Calculated properties

Cr2AlNbSe6 in R3
functional: MACE-MPA-0 (machine-learned potential)
energy of formation: -0.63 eV/atom